DFT results

With rev-vdW-DF2, we obtain for BCl on the (0001) surface of cobalt a net adsorbate charge (Bader partitioning of the electron density) of -0.12 e, a ΔWF on adsorption, 0.85 nm² per adsorbate of 0.09 eV and a largest harmonic frequency of the adsorbed species of 899 1/cm.
Calculations on Al(CH3CH(CH2)CH3)(CH3) adsorbed on Al-terminated Al3Ti(110) with rev-vdW-DF2 (remark: some starts fell apart, so it may be short-lived) yield a net adsorbate charge (Bader partitioning of the electron density) of -0.09 e, a ΔWF on adsorption, 1.4 nm² per adsorbate of 0.02 eV and a largest harmonic frequency of the adsorbed species of 3000 1/cm.
Calculations on O$_{3}$/Pd(111), clean surface (coverage 0.95 per nm², intact) with r2SCAN+rVV10 (remark: at best metastable, as a reacted form is lower in r2SCAN+rVV10) yield a Bader net charge on the adsorbed molecule or its fragments of -0.75 e and a change in work function on adsorption (ΔΦ) of 0.40 eV.
Calculations on C2H5 adsorbed on Al-terminated θ-CuAl2(001) precovered with 4.1 C2H5 per nm² (1.46 nm² cell) with rev-vdW-DF2 (remark: the surface itself rearranges) yield a net adsorbate charge (Bader partitioning of the electron density) of -0.70 e, a ΔΦ$_{ads}$ of -0.05 eV and a largest harmonic frequency of the adsorbed species of 2989 1/cm.
With rev-vdW-DF2, we obtain for B2 adsorbate on Si-terminated RhSi(011) with the MnP structure (lattice axes b < a < c) a net adsorbate charge (Bader partitioning of the electron density) of -0.44 e, a ΔWF on adsorption, 1.58 nm² per adsorbate of -0.01 eV and a largest harmonic frequency of the adsorbed species of 909 1/cm.
Calculations on TiCl$_{4}$ adsorbate on a clean MgO(100) substrate (coverage 0.71 per nm², intact) with r2SCAN+rVV10 (remark: a bond of the surface opens) yield a Bader net charge on the adsorbed molecule or its fragments of -0.54 e and a change in vacuum level on adsorption of 1.04 eV.
Calculations on CH3CNC(CH3)NC(CH2)CH2 adsorption on Ni-terminated δ-Ni2Si(100), axes ordered b < a < c with rev-vdW-DF2 yield a net adsorbate charge (Bader partitioning of the electron density) of -0.96 e, a ΔWF on adsorption, 1.05 nm² per adsorbate of -1.41 eV and a largest harmonic frequency of the adsorbed species of 3116 1/cm.
With rev-vdW-DF2, we obtain for the AlH(acac)/Mo(110) adsorption system (acac: acetylacetonate) (remark: some starts fell apart, so it may be short-lived) a net adsorbate charge (Bader partitioning of the electron density) of -0.89 e, a ΔWF on adsorption, 1.12 nm² per adsorbate of -0.68 eV and a largest harmonic frequency of the adsorbed species of 3075 1/cm.
With rev-vdW-DF2, we obtain for SiHF/t-WSi$_{2}$(112) (Si-terminated) (remark: the surface itself rearranges) a net adsorbate charge (Bader partitioning of the electron density) of 0.08 e, a ΔWF on adsorption, 1.24 nm² per adsorbate of 0.17 eV and a largest harmonic frequency of the adsorbed species of 2119 1/cm.
With r2SCAN+rVV10, we obtain for SOCl2 adsorbed on bare Rh(111) (coverage 1.01 per nm², intact) (remark: at best metastable, as a reacted form is lower in r2SCAN+rVV10) a Bader net charge on the adsorbed molecule or its fragments of -0.35 e and a change in work function on adsorption (ΔΦ) of 0.29 eV.
With rev-vdW-DF2, we obtain for RuH(PF$_{2}$)(PF$_{3}$)$_{2}$ on the (0001) surface of ruthenium a net adsorbate charge (Bader partitioning of the electron density) of -0.38 e, a ΔWF on adsorption, 1.59 nm² per adsorbate of 0.41 eV and a largest harmonic frequency of the adsorbed species of 1353 1/cm.
Calculations on SiCl3 adsorbed on Si-terminated tetragonal MoSi2(112) precovered with 3.2 CH per nm² (1.24 nm² cell) with rev-vdW-DF2 yield a net adsorbate charge (Bader partitioning of the electron density) of -0.37 e, a ΔΦ$_{ads}$ of 0.52 eV and a largest harmonic frequency of the adsorbed species of 529 1/cm.
With rev-vdW-DF2, we obtain for NbCl$_{2}$ on Si-terminated NbSi$_{2}$(10$\bar{1}$2) (remark: the surface itself rearranges) a net adsorbate charge (Bader partitioning of the electron density) of -0.32 e, a ΔWF on adsorption, 1.53 nm² per adsorbate of -0.14 eV and a largest harmonic frequency of the adsorbed species of 281 1/cm.
Calculations on cyclo[CCHCHCHCH](ads) on CoAl(110), Al/Co-terminated with rev-vdW-DF2 yield a net adsorbate charge (Bader partitioning of the electron density) of -1.17 e, a ΔWF on adsorption, 0.91 nm² per adsorbate of -0.37 eV and a largest harmonic frequency of the adsorbed species of 3114 1/cm.
With r2SCAN+rVV10, we obtain for methanol on clean Ta(110) (coverage 0.81 per nm², intact) (remark: at best metastable, as a reacted form is lower in r2SCAN+rVV10) a Bader net charge on the adsorbed molecule or its fragments of -0.09 e and a change in work function on adsorption (ΔΦ) of -0.76 eV.
With rev-vdW-DF2, we obtain for Ir(C$_{2}$H$_{4}$)F$_{5}$ on the (111) surface of iridium a net adsorbate charge (Bader partitioning of the electron density) of -0.97 e, a ΔWF on adsorption, 1.03 nm² per adsorbate of 0.34 eV and a largest harmonic frequency of the adsorbed species of 3139 1/cm.
With r2SCAN+rVV10, we obtain for (benzene)(1,3-cyclohexadiene)ruthenium adsorbed on amorphous SiO2 with 4.1 Si-CH3 per nm² (coverage 0.69 per nm², intact) (remark: one small patch, and a learned potential made the glass) a Bader net charge on the adsorbed molecule or its fragments of 0.01 e and a change in vacuum level on adsorption of 0.02 eV.
With r2SCAN+rVV10, we obtain for N2 adsorbed on bare NiAl(110) (coverage 1.08 per nm², intact) a Bader net charge on the adsorbed molecule or its fragments of -0.22 e and a change in work function on adsorption (ΔΦ) of -0.05 eV.
Calculations on CHCHCHC adsorbed on Si-terminated C49-TiSi2(021) (axes a < c < b) with rev-vdW-DF2 yield a net adsorbate charge (Bader partitioning of the electron density) of -2.67 e, a ΔWF on adsorption, 1.36 nm² per adsorbate of -0.39 eV and a largest harmonic frequency of the adsorbed species of 3091 1/cm.
Calculations on CF2 adsorbed on hydroxylated α-Al2O3(0001), with 15.3 bridging OH per nm² (coverage 0.73 per nm², intact) with r2SCAN+rVV10 yield a Bader net charge on the adsorbed molecule or its fragments of -0.25 e and a change in vacuum level on adsorption of 0.71 eV.
With r2SCAN+rVV10, we obtain for atomic Cl adsorbed on bare anatase TiO2(101) (coverage 0.86 per nm²) a Bader net charge on the adsorbed molecule or its fragments of -0.23 e, a change in vacuum level on adsorption of 0.15 eV and an adsorbate spin magnetic moment from Hirshfeld partitioning (absolute value) of 0.61 Bohr magnetons.
With r2SCAN+rVV10, we obtain for trimethyl(pyrrolidino)silane adsorbed on bare RuO2(110) (coverage 0.85 per nm², intact) (remark: the slab's magnetism is unchecked; the slab's magnetism is probably much exaggerated; at best metastable, as a reacted form is lower in r2SCAN+rVV10) a Bader net charge on the adsorbed molecule or its fragments of 0.29 e, a change in work function on adsorption (ΔΦ) of -1.26 eV and an adsorbate spin magnetic moment from Hirshfeld partitioning (absolute value) of 0.00 Bohr magnetons.
Calculations on AlHF adsorbed on Al-terminated γ-TiAl(110) with rev-vdW-DF2 yield a net adsorbate charge (Bader partitioning of the electron density) of -0.62 e, a ΔWF on adsorption, 1.37 nm² per adsorbate of 0.25 eV and a largest harmonic frequency of the adsorbed species of 1839 1/cm.
With r2SCAN+rVV10, we obtain for the AlCl3/Si(100) adsorption system, bare p(2×2) substrate with buckled dimers (adsorbed without dissociation, 0.85/nm²) a Bader net charge on the adsorbed molecule or its fragments of -0.11 e and a change in vacuum level on adsorption of 0.10 eV.
Calculations on AlMe3 adsorbed on bare NiSi(010), in the setting Pnma, whose b is the shortest axis (coverage 0.89 per nm², intact) with r2SCAN+rVV10 (remark: the thin slab distorts; the surface is metastable, as it has a lower form; at best metastable, as a reacted form is lower in r2SCAN+rVV10) yield a Bader net charge on the adsorbed molecule or its fragments of 0.32 e and a change in work function on adsorption (ΔΦ) of -0.45 eV.
Calculations on AlMe2(OiPr) adsorbed on 4H-SiC(0001), with one OH on each top Si atom (coverage 1.02 per nm², intact) with r2SCAN+rVV10 (remark: an idealized termination) yield a Bader net charge on the adsorbed molecule or its fragments of 0.12 e and a change in vacuum level on adsorption of 0.13 eV.
With rev-vdW-DF2, we obtain for Mo(NH$_{3}$)(CO)$_{3}$/β-Mo$_{2}$N(001) (mixed Mo/N termination) a net adsorbate charge (Bader partitioning of the electron density) of -2.03 e, a ΔWF on adsorption, 1.08 nm² per adsorbate of -0.79 eV and a largest harmonic frequency of the adsorbed species of 3446 1/cm.
With r2SCAN+rVV10, we obtain for H$_{2}$S on GaN(10$\bar{1}$0) where each outermost Ga holds one NH$_{2}$ and each outermost N holds one H (coverage 1.01 per nm², intact) a Bader net charge on the adsorbed molecule or its fragments of -0.05 e and a change in vacuum level on adsorption of 0.43 eV.
With r2SCAN+rVV10, we obtain for clean monoclinic HfO$_{2}$($\bar{1}$11) substrate after SO$_{2}$ adsorption (coverage 0.76 per nm², intact) a Bader net charge on the adsorbed molecule or its fragments of -0.12 e and a change in vacuum level on adsorption of 0.19 eV.
Calculations on SiHMe3 adsorbed on AlN(0001), with NH2 on three in four of the top Al atoms and NH3 on the rest (coverage 1.00 per nm², intact) with r2SCAN+rVV10 (remark: the slab has an unscreened polarization field) yield a Bader net charge on the adsorbed molecule or its fragments of 0.00 e and a change in vacuum level on adsorption of 0.04 eV.
Calculations on EtOH adsorbed on Ge(100)-(2×1), with one Cl on each dimer atom (coverage 0.78 per nm², intact) with r2SCAN+rVV10 yield a Bader net charge on the adsorbed molecule or its fragments of -0.01 e and a change in vacuum level on adsorption of -0.45 eV.
Calculations on CH3N(CH3)CHCH(CH3)O adsorbed on Si-terminated NiSi2(111) with rev-vdW-DF2 yield a net adsorbate charge (Bader partitioning of the electron density) of -1.13 e, a ΔWF on adsorption, 1.15 nm² per adsorbate of -0.61 eV and a largest harmonic frequency of the adsorbed species of 3045 1/cm.